B2Ta5W4 in Pmmn was studied in r²SCAN, where its shear modulus equals 119 GPa and its Young's modulus equals 313 GPa.
Within r²SCAN+rVV10, Bi4S2Se in R-3m is found to have a shear modulus of 17 GPa and a Young's modulus of 45 GPa.
Bi2CaK2 in P4/mbm was studied in r²SCAN+rVV10, where its shear modulus equals 16 GPa and its Young's modulus equals 38 GPa.
Within r²SCAN, C6Hf3Ta7 in R-3m is found to have a shear modulus of 168 GPa and a Young's modulus of 413 GPa.
Within r²SCAN+rVV10, hexagonal Be3N2 is found to have a shear modulus of 190 GPa and a Young's modulus of 445 GPa.
Within r²SCAN, CrO4Sr in P21/c is found to have a shear modulus of 29 GPa and a Young's modulus of 74 GPa.
Within r²SCAN, Al2Mg4Te7 in Cc is found to have a shear modulus of 14 GPa and a Young's modulus of 37 GPa.
AlInO4Zn in Cmcm was studied in r²SCAN, where its shear modulus equals 70 GPa and its Young's modulus equals 185 GPa.
Within r²SCAN, B8Hf3Mg in P6/mmm is found to have a shear modulus of 180 GPa and a Young's modulus of 424 GPa.
Within r²SCAN+rVV10, Cd2HgS2Se in P3m1 is found to have a shear modulus of 15 GPa and a Young's modulus of 40 GPa.
Within r²SCAN, B5NiV3 in Cmcm is found to have a shear modulus of 216 GPa and a Young's modulus of 517 GPa.
Within r²SCAN, KFe2P2 in I4/mmm is found to have a shear modulus of 29 GPa and a Young's modulus of 70 GPa.
PtTe in R-3m was studied in r²SCAN+D4, where its shear modulus equals 23 GPa and its Young's modulus equals 60 GPa.
Within GGA-PBEsol, CGeNbTi2 in Cmcm is found to have a shear modulus of 111 GPa and a Young's modulus of 277 GPa.
Within r²SCAN, PtSn4 in Ccce is found to have a shear modulus of 36 GPa and a Young's modulus of 92 GPa.
Within r²SCAN, As3SiZn2 in Imm2 is found to have a shear modulus of 36 GPa and a Young's modulus of 93 GPa.
Y3BiMgSe3 in Pm-3m was studied in r²SCAN+rVV10, where its shear modulus equals 35 GPa and its Young's modulus equals 89 GPa.
Li2Mg2S3 in R-3m was studied in r²SCAN+rVV10, where its shear modulus equals 45 GPa and its Young's modulus equals 109 GPa.
B2O4V in C2/c was studied in r²SCAN, where its shear modulus equals 135 GPa and its Young's modulus equals 333 GPa.
Within r²SCAN, Co3Fe in Pm-3m is found to have a shear modulus of 68 GPa and a Young's modulus of 183 GPa.
Within r²SCAN+U, KMgO12Pb2V3Zn in Cc is found to have a shear modulus of 36 GPa and a Young's modulus of 94 GPa.
Within r²SCAN+rVV10, Ba5O4 in Immm is found to have a shear modulus of 29 GPa and a Young's modulus of 73 GPa.
Within r²SCAN, MgNiO12Sc6 in R-3 is found to have a shear modulus of 82 GPa and a Young's modulus of 213 GPa.
Within r²SCAN+rVV10, InAlP2 in Pmn21 is found to have a shear modulus of 42 GPa and a Young's modulus of 107 GPa.
Mo3Ta in Fm-3m was studied in r²SCAN, where its shear modulus equals 108 GPa and its Young's modulus equals 285 GPa.
Within r²SCAN, ScMnCo2Si2 in P21/m is found to have a shear modulus of 98 GPa and a Young's modulus of 241 GPa.
Within r²SCAN+U, monoclinic O2W is found to have a shear modulus of 104 GPa and a Young's modulus of 273 GPa.
Al3ErN4O3SiSr in P63mc was studied in r²SCAN, where its shear modulus equals 92 GPa and its Young's modulus equals 234 GPa.
F2NbO2Tl in Pc was studied in r²SCAN, where its shear modulus equals 20 GPa and its Young's modulus equals 53 GPa.
Cs2SSeTe in Cc was studied in r²SCAN+rVV10, where its shear modulus equals 10 GPa and its Young's modulus equals 24 GPa.
F7OP in Pm was studied in r²SCAN+rVV10, where its shear modulus equals 4 GPa and its Young's modulus equals 11 GPa.
B4MgN2Sc2Ti in R3m was studied in r²SCAN, where its shear modulus equals 165 GPa and its Young's modulus equals 387 GPa.